DFT results

1. (100)-oriented CaO with a clean surface, reaction Ca* + TiCl4(g) → [1 Ti in Ca's place, with 2 Cl adsorbed]* + CaCl2(g) at a top Ca atom (originally bonded to 5 O), lateral cell area of 1.37 nm²: r2SCAN+rVV10 (remark: not checked against measurements) reaction energy of the conversion -2.17 eV
2. (100)-oriented CoO with a clean surface, reaction Co* + SiCl4(g) → [1 Si in Co's place, with 2 Cl adsorbed]* + CoCl2(g) at a top Co atom (originally bonded to 5 O), lateral cell area of 1.42 nm²: HSE06-D3(BJ)//r2SCAN+rVV10 (remark: not checked against measurements) reaction energy of the conversion -1.47 eV